{"formula": "gaseous LaBr2⁺", "case": "singlet, cation of: lanthanum dibromide", "xc": "ωB97X-D3(BJ)", "ω_harm (mode 1 of 3, numbered by increasing wavenumber) [1/cm]": 54, "ω_harm (mode 2 of 3, numbered by increasing wavenumber) [1/cm]": 283, "ω_harm (mode 3 of 3, numbered by increasing wavenumber) [1/cm]": 296}